Simulation summary

## CrTi2HfN4 (space group R3m), at 2 GPa
DFT-PBEsol results
unit-cell parameter a: 3.037 angstrom
unit-cell edge length c: 28.67 angstrom
density ρ: 8.316 g/cm³
mean nearest-neighbour (NN) spacing: 2.105 angstrom
shortest center-to-vertex distance in the Ti coordination polyhedron: 2.111 angstrom
longest Ti bond length in the first coordination shell: 2.133 angstrom